DFT results

Within r2SCAN+rVV10, tetragonal TaRu (110)/orthorhombic PtF4 (110) is found to have a d_min (film–substrate) of 1.88 Å and an interface dipole potential step ΔV of -3.93 eV.
Within r2SCAN, the interface between YPd3 and GaP (110) is found to have an interface energy per unit area of 0.44 J m⁻².
Within HSE06 + SOC, InAs/Ga0.75Al0.25Sb, (001) orientation, at the in-plane lattice constant of InAs is found to have a conduction band offset (second layer relative to the first layer) of 1.106 eV, a valence band offset (first layer relative to the second layer) of -0.508 eV, a theoretical band gap of the first layer of 0.300 eV and a theoretical band gap of the second layer of 0.898 eV.
Within r2SCAN+rVV10 with HSE06 band edges, cubic Cr3Si (100)/tetragonal Li2CN2 (213) (remark: this method failed a lab check: a barrier's change between two metals on one substrate) is found to have a barrier height Φ_Bn of 2.22 eV and a barrier height Φ_Bp of 2.70 eV.
Within r2SCAN, the interface between Ir3Mo and a-SiO2 (remark: a learned potential made the glass) is found to have a gate electrode EWF of 4.708 eV, a vacuum WF of the gate electrode with the dielectric removed of 4.809 eV and a work per unit area to separate the interface without relaxation of 0.969 J m⁻².
Within r2SCAN+rVV10, Re (0001) deposited on MgTiO3 (0001) (remark: this method failed a lab check: a work of adhesion's change between two substrates) is found to have a separation work of 0.95 J m⁻², a W_ad (capped at 2γ_metal) of 0.95 J m⁻² and a θ_c of 135 deg.
Im-3m Mo(100) on Pm-3n Nb3Ge(100) was studied in r2SCAN+rVV10, where its ideal work of separation (W_sep) equals 4.98 J m⁻², its d_min (film–substrate) equals 2.71 Å and its junction contact potential equals 0.21 eV.
GaAs/Al0.625In0.375P, (110) orientation, at the in-plane lattice constant of GaAs was studied in HSE06 + SOC, where its conduction band offset (second layer relative to the first layer) equals 0.092 eV, its valence band offset (first layer relative to the second layer) equals 0.796 eV, its theoretical band gap of the first layer equals 1.304 eV and its theoretical band gap of the second layer equals 2.192 eV.
Within dielectric-dependent PBE0, the interface between a-Si0.9Hf0.1O2 and Ge (remark: a learned potential made the glass; this method failed its lab check) is found to have a theoretical electronic band gap of the insulating layer of 9.132 eV.
Within r2SCAN+rVV10, orthorhombic RuSb2 (110)/trigonal Se (10-10) is found to have an ideal work of separation (W_sep) of 0.81 J m⁻², a d_min (film–substrate) of 2.41 Å and an interface dipole potential step ΔV of 0.09 eV.
Within r2SCAN+rVV10 with HSE06 band edges, tetragonal AlGaAs2 (100) [zincblende (110)]/cubic Si (110), lattice match 2 (remark: not checked against measurements) is found to have a valence band offset (film relative to the substrate) of -0.20 eV and a conduction band offset (film relative to the substrate) of 0.44 eV.
Within r2SCAN, the interface between La and Si (001) is found to have an interface energy per unit area of -1.81 J m⁻².